DFT results

[PBE] LiCaCu4 (space group P-6m2): minimum plasma energy ħω_p over all directions = 5.20 eV, free-carrier plasma frequency along the direction where it is highest = 5.60 eV, √⟨v_F²⟩ = 6.09 10⁵ m/s, electron mean free path–resistivity product λρ_0 = 11.4 10⁻¹⁶ Ω m², resistivity × electron MFP, best axis = 10.7 10⁻¹⁶ Ω m², ρλ along the worst axis = 11.8 10⁻¹⁶ Ω m²
[PBEsol] CsRuPt3P2 (space group P4/nmm): minimum plasma energy ħω_p over all directions = 0.40 eV, free-carrier plasma frequency along the direction where it is highest = 3.81 eV, √⟨v_F²⟩ = 4.43 10⁵ m/s, electron mean free path–resistivity product λρ_0 = 24.5 10⁻¹⁶ Ω m², resistivity × electron MFP, best axis = 16.4 10⁻¹⁶ Ω m², transport spin polarization (negative if minority spins dominate) = 0.0 %
[r²SCAN] ScNbB₄ (space group P6/mmm): minimum plasma energy ħω_p over all directions = 3.62 eV, free-carrier plasma frequency along the direction where it is highest = 4.78 eV, √⟨v_F²⟩ = 7.05 10⁵ m/s, electron mean free path–resistivity product λρ_0 = 18.7 10⁻¹⁶ Ω m², resistivity × electron MFP, best axis = 15.7 10⁻¹⁶ Ω m², ρλ along the worst axis = 30.0 10⁻¹⁶ Ω m²
[r²SCAN] CaPdSn (space group Pnma): minimum plasma energy ħω_p over all directions = 3.23 eV, free-carrier plasma frequency along the direction where it is highest = 4.15 eV, √⟨v_F²⟩ = 5.99 10⁵ m/s, electron mean free path–resistivity product λρ_0 = 21.0 10⁻¹⁶ Ω m², resistivity × electron MFP, best axis = 17.6 10⁻¹⁶ Ω m², ρλ along the worst axis = 30.9 10⁻¹⁶ Ω m²
[r²SCAN] ScReGe2 (space group Pbam): minimum plasma energy ħω_p over all directions = 1.71 eV, free-carrier plasma frequency along the direction where it is highest = 2.11 eV, √⟨v_F²⟩ = 2.87 10⁵ m/s, electron mean free path–resistivity product λρ_0 = 45.1 10⁻¹⁶ Ω m², resistivity × electron MFP, best axis = 36.8 10⁻¹⁶ Ω m², ρλ along the worst axis = 51.7 10⁻¹⁶ Ω m²
[PBE] NbV₂ (space group Fd3̄m): minimum plasma energy ħω_p over all directions = 3.14 eV, free-carrier plasma frequency along the direction where it is highest = 3.14 eV, √⟨v_F²⟩ = 1.58 10⁵ m/s, electron mean free path–resistivity product λρ_0 = 9.3 10⁻¹⁶ Ω m², resistivity × electron MFP, best axis = 9.3 10⁻¹⁶ Ω m², ρλ along the worst axis = 9.3 10⁻¹⁶ Ω m²
[r²SCAN] Pd2Tl (space group P63/mmc): minimum plasma energy ħω_p over all directions = 3.68 eV, free-carrier plasma frequency along the direction where it is highest = 5.89 eV, √⟨v_F²⟩ = 7.61 10⁵ m/s, electron mean free path–resistivity product λρ_0 = 14.3 10⁻¹⁶ Ω m², resistivity × electron MFP, best axis = 11.8 10⁻¹⁶ Ω m², ρλ along the worst axis = 24.6 10⁻¹⁶ Ω m²
[PBEsol] Cs₂Mo₃Te₃ (space group P6̄m2): minimum plasma energy ħω_p over all directions = 0.64 eV, free-carrier plasma frequency along the direction where it is highest = 3.29 eV, √⟨v_F²⟩ = 3.30 10⁵ m/s, electron mean free path–resistivity product λρ_0 = 50.2 10⁻¹⁶ Ω m², resistivity × electron MFP, best axis = 19.6 10⁻¹⁶ Ω m², ρλ along the worst axis = 230.8 10⁻¹⁶ Ω m²
[PBEsol] NbPb₄Se₂ (space group P3m1): minimum plasma energy ħω_p over all directions = 1.43 eV, free-carrier plasma frequency along the direction where it is highest = 6.25 eV, √⟨v_F²⟩ = 8.18 10⁵ m/s, electron mean free path–resistivity product λρ_0 = 16.3 10⁻¹⁶ Ω m², resistivity × electron MFP, best axis = 11.3 10⁻¹⁶ Ω m², ρλ along the worst axis = 137.0 10⁻¹⁶ Ω m²
[r²SCAN] Th₂Al (space group I4/mcm): minimum plasma energy ħω_p over all directions = 3.48 eV, free-carrier plasma frequency along the direction where it is highest = 4.83 eV, √⟨v_F²⟩ = 4.13 10⁵ m/s, electron mean free path–resistivity product λρ_0 = 13.9 10⁻¹⁶ Ω m², resistivity × electron MFP, best axis = 9.6 10⁻¹⁶ Ω m², ρλ along the worst axis = 17.9 10⁻¹⁶ Ω m²
[r2SCAN+rVV10] Na₂Hg₃PbBi₄ (space group P4/mmm): minimum plasma energy ħω_p over all directions = 2.27 eV, free-carrier plasma frequency along the direction where it is highest = 6.97 eV, √⟨v_F²⟩ = 9.99 10⁵ m/s, electron mean free path–resistivity product λρ_0 = 15.7 10⁻¹⁶ Ω m², resistivity × electron MFP, best axis = 11.4 10⁻¹⁶ Ω m², ρλ along the worst axis = 67.3 10⁻¹⁶ Ω m²
[PBEsol] NbPtGe (space group Pnma): minimum plasma energy ħω_p over all directions = 2.39 eV, free-carrier plasma frequency along the direction where it is highest = 2.65 eV, √⟨v_F²⟩ = 2.48 10⁵ m/s, electron mean free path–resistivity product λρ_0 = 21.1 10⁻¹⁶ Ω m², resistivity × electron MFP, best axis = 19.9 10⁻¹⁶ Ω m², ρλ along the worst axis = 22.1 10⁻¹⁶ Ω m²
[r²SCAN] thorium monotelluride (space group P6̄m2): minimum plasma energy ħω_p over all directions = 0.81 eV, free-carrier plasma frequency along the direction where it is highest = 1.70 eV, √⟨v_F²⟩ = 2.94 10⁵ m/s, electron mean free path–resistivity product λρ_0 = 73.8 10⁻¹⁶ Ω m², resistivity × electron MFP, best axis = 55.5 10⁻¹⁶ Ω m², ρλ along the worst axis = 217.1 10⁻¹⁶ Ω m²
[r²SCAN] NaIn₂Sn (space group P4/mmm): minimum plasma energy ħω_p over all directions = 7.56 eV, free-carrier plasma frequency along the direction where it is highest = 8.52 eV, √⟨v_F²⟩ = 13.12 10⁵ m/s, electron mean free path–resistivity product λρ_0 = 10.8 10⁻¹⁶ Ω m², resistivity × electron MFP, best axis = 9.6 10⁻¹⁶ Ω m², ρλ along the worst axis = 11.5 10⁻¹⁶ Ω m²
[r²SCAN] LaAlSi (space group I41md): minimum plasma energy ħω_p over all directions = 1.32 eV, free-carrier plasma frequency along the direction where it is highest = 1.48 eV, √⟨v_F²⟩ = 4.31 10⁵ m/s, electron mean free path–resistivity product λρ_0 = 112.0 10⁻¹⁶ Ω m², resistivity × electron MFP, best axis = 105.7 10⁻¹⁶ Ω m², ρλ along the worst axis = 127.4 10⁻¹⁶ Ω m²
[PBEsol] Zr5Si3S (space group P63/mcm): minimum plasma energy ħω_p over all directions = 2.37 eV, free-carrier plasma frequency along the direction where it is highest = 3.28 eV, plasma frequency along the a axis = 2.37 eV, ω_p,b = 2.37 eV, c-axis plasma frequency = 3.28 eV, √⟨v_F²⟩ = 3.85 10⁵ m/s